| Compound | Symmetry | expt. | Theory | Result |
|---|---|---|---|---|
| TlInSe2 | P63/mmc | TlInSe2 (tetragonal, I4/mcm): density = 7.18 g/cm³ (single crystal, 293 K) | r2SCAN | crystal density 7.28 g/cm3; energy above the convex hull of competing phases 26 meV per atom; cohesive energy 3.03 eV per atom |
| La3Pd4 | R-3 | - | r2SCAN | crystal density 8.50 g/cm3; energy above the convex hull of competing phases 8 meV per atom; cohesive energy 4.88 eV per atom; electronic density of states at the Fermi level N(EF) 0.60 per eV per atom |